Simulation summary

r2SCAN with HSE06 band edges gives Nb2AlC on α-Ga2O3(0001) (remark: this method failed its lab check) an electron barrier of -0.01 eV and a hole barrier of 4.63 eV. r2SCAN predicts that Ta on AlN(10-10) has an interface energy of 2.08 J/m². r2SCAN gives Ge(001)/NiGe(212) heterointerface with S atoms occupying Ge sites (1.55·10¹⁴ at./cm²) (remark: a nearly equal site gives another shift; the Fermi level reaches a band edge; an idealized interface; this method failed its lab check) a shift of the electron barrier (doped less clean) of -0.19 eV. r2SCAN+rVV10 predicts that NiAl(110) on Mg-ended MgB2(0001) (aluminium diboride structure) has a work of separation of 2.58 J/m², a work of adhesion (at most twice the metal's surface energy) of 2.58 J/m², a contact angle of 73 degrees and a spacing of 2.39 Å.